Crystal & Space group & System & Method & Remark & Result \\
\hline
(0 1 0)-oriented α′-gallium(III) sulfide surface & Cc, no. 9 & 13.1 Å film & PBE+D3(BJ) & doubtful: it includes the strain energy of another functional's geometry & surface energy γ 0.63 J m⁻² \\
Cu2Al3 & - & (0001) film, about 10 Å thick & DFT-PBEsol & - & cell parameter a 4.091 Å; average nearest-neighbor distance 2.483 Å; out-of-plane distance between the outermost atoms 8.502 Å \\
WMo7N8 & Cm, no. 8 & V_Mo^0 defect (site 5 of 5), 32-atom cell & DFT-PBEsol & - & DOS within ~0.4 eV of E_F 0.420 states/eV per atom \\
FeB-type YNi & Pnma & (001) surface, 8.2 Å film & DFT-PBE & - & average nearest-neighbor distance 2.614 Å; separation of the film's two opposite outermost atomic planes 6.901 Å; shortest nearest-neighbor distance 2.442 Å \\
silicon carbide & Pmm2, no. 25 & H_C defect (next to 4 C), under +2.4% of biaxial strain in the (010) plane, 1 in 16 & DFT-PBE & - & cell parameter a 2.970 Å; cell length b 6.654 Å; lattice constant c 4.484 Å; average bond length at the dopant site (4 nearest neighbors) 2.030 Å; change in average atomic volume -0.441 % \\
AlGaTeSe & Pm, no. 6 & - & PBE+D3(BJ) & - & mean atomic volume 27.2 Å3/atom \\
tetragonal diplatinum silicide & - & Ge_Si defect, 1 in 8 & DFT-PBEsol & - & DOS within ~0.4 eV of E_F 0.266 states/eV per atom \\
HfGeSiN4 & P21/m, no. 11 & - & DFT-PBE & doubtful & directional harmonic mean hole mass ⟨1/m_h*⟩⁻¹ 1.576 m_0 \\
titanium disilicide & - & (001) slab, about 8 Å thick & DFT-r2SCAN & - & DOS within ~0.2 eV of E_F 0.711 states/eV per atom \\
(11-20)-oriented SnGe3 surface & P3m1, no. 156 & 8.4 Å film, hydrogen-capped & DFT (LDA) & - & ionization potential 4.70 eV \\
Co2NiSi6 & Immm, no. 71 & - & DFT-PBEsol & - & cell parameter a 3.761 Å; cell length b 5.334 Å; lattice constant c 11.29 Å; density 5.058 g/cm³; average nearest-neighbor distance 2.298 Å; shortest nearest-neighbor distance 2.293 Å \\
Ti2Mo2CN & I-4m2 & (100) surface, 4.2 Å film & DFT-r2SCAN & - & surface energy γ 1.90 J m⁻² \\